α-cristobalite SiO2(101) with 4.9 single silanols per nm², band of the O-H stretch of hydrogen-bonded OH bonded to Si (one mode per cell) at the reacting site after the step Hf-O-H* + SiMe3(NMe2) → Hf-O-SiMe3* + HNMe2 (earlier: HfCl4 binds at O-H and loses Cl as HCl, then H2O replaces the grafted group's Cl with OH, releasing HCl (three times)), 1.6 nm² cell by rev-vdW-DF2 (remark: such values missed their lab check in r2SCAN+rVV10; another conformer than in r2SCAN+rVV10; the product may have lower forms) → harmonic normal-mode frequency 3238 1/cm